First-principles data

reaction of HF2⁻ with the SiGe oxide model cluster Ge(OH)3-OSiH3 in water that breaks the Ge–O bond, 6 extra explicit H2O, [etchant] = 1 M, associative pathway
functional: ωB97M-V/SMD//B3LYP-D4
remark: this method missed its lab check
Gibbs free energy of the reactant complex relative to the separated reactants at 25 °C: 19.5 kJ mol⁻¹
Gibbs energy of activation Δ‡G for TS1 measured from the isolated reactants (formation of the Ge-F bond, 25 °C): 31.6 kJ mol⁻¹
ΔG_IM relative to the sum of the isolated reactants (adduct intermediate, T = 25 °C): 17.5 kJ mol⁻¹
ΔG_TS2 (Ge-O breaking + H transfer, T = 25 °C, relative to the free reactants): 39.2 kJ mol⁻¹
Gibbs free energy of the product complex relative to the separated reactants at 25 °C: -2.6 kJ mol⁻¹

Ti_4 on clean RuAl(110), putative global minimum, unreacted with the surface
functional: r2SCAN+rVV10
remark: this method missed its lab check; the program warned about an electronic state; the slab's magnetism may be an artefact
average adatom–adatom binding energy per atom of the cluster, isolated-adatom reference (positive = attractive): -0.26 eV
energy cost of splitting off one atom as an isolated adatom: -0.43 eV
formation energy per atom relative to the bulk metal: -0.47 eV
cohesive energy per atom of the adsorbed cluster, including its bonding to the surface, vs. free atoms (positive = bound): 5.34 eV
ΔE of fission into supported clusters of size 2 and 2: -0.67 eV

α-cristobalite SiO2(101) surface with 4.9 single silanol groups/nm², reaction O-H* + BCl3 + pyridine → O-BCl2* + pyridine·HCl (first ligand exchange), slab area 1.63 nm² per cell
functional: rev-vdW-DF2//r2SCAN+rVV10
remark: r2SCAN+rVV10 missed its lab check on barriers; a higher saddle may lie on the way; the saddle covers only a later part of the step
E_TS − E_IS (activation barrier from the start of the path): 0.13 eV
ΔE_TS (vs. separated reactants): -2.42 eV
overall activation energy (maximum energy increase from any state to any later state, including desorption): 1.47 eV

slab model of the tetragonal HfO2 (001) surface (P42/nmc, free-standing, 6 cation layers), indexed with a = 3.6 Å, b = 3.6 Å, c = 5.2 Å, coverage of 1 NH3 per 25 Å² on each surface
functional: HSE06 on r2SCAN+rVV10 geometries
remark: not checked against measurements; the film left that phase as it relaxed, and what it became depends on the search; the bare film is only metastable
total-energy change on adsorption per NH3 added to the pristine slab (negative if stabilizing): -1.585 eV

a-InGaZnO4 obtained at a quenching rate of 3 K ps⁻¹, metal with a share of the trapped electrons at an O vacancy (charge 0)
functional: LAK ΔSCF on r2SCAN geometries
remark: not checked against measurements; a learned potential made the glass; some sites may ionize in a larger cell; some sites include a lasting rearrangement of the glass
In 3d core-level shift (CLS) averaged over 22 In sites and referenced to the mean In binding energy in the defect-free film: -0.30 eV
ΔE_B(In 3d) relative to the In average in the defect-free film (minimum of 22 In sites): -0.82 eV
highest In 3d core-level shift among 22 In sites, relative to the mean In 3d binding energy of the defect-free film: 0.32 eV
site-to-site variation (1σ) in the In 3d core-level shift across the 22 sites where the atom in question is In: 0.31 eV
In 3d BE shift vs. the defect-free film's In mean (average of the 4 sites with 3 O as bonded neighbors): -0.18 eV
In 3d BE shift vs. the defect-free film's In mean (average of the 9 sites with 4 O as bonded neighbors): -0.29 eV

anatase TiO2 (I41/amd, No. 141), vanadium dopant on a titanium site, charge -1, spin 1, about C2v symmetry, nucleus: Ti with 6 O at 1.88 to 1.99 Å, 3.75 Å from the atom with the most spin, mean of 2 alike
functional: DD-PBE0 on HSE06 geometries
remark: not checked against measurements
quadrupole coupling constant eQV_zz/h for titanium-47: -9.60 MHz

amorphous In-Ga-Zn oxide (In:Ga:Zn = 3:2:1), Zn atom (bonded to 4 O at 1.97 to 2.01 Å), defect-free, quenched sample 7
functional: r2SCAN
remark: such values missed their lab check; a learned potential made the glass; the sign means little, as η is near 1
⁶⁷Zn quadrupolar coupling constant C_Q: 16.3 MHz
EFG asymmetry parameter η: 0.95

HfZrO4 (Pc, No. 7), C_O center, at an O site coordinated by 1 Hf and 2 Zr (mean distance 2.11 Å), magnetic moment 0 μB in charge state 0 and 1 μB in charge state -1, metastable configuration in charge state -1
functional: DD-r2SCAN
remark: one charge is never the lowest (negative U); a lower electronic state was found; one vibration describes it poorly; from an extrapolated curve; such values missed their lab check
Huang–Rhys factor in charge state -1, starting from the geometry of charge state 0: 89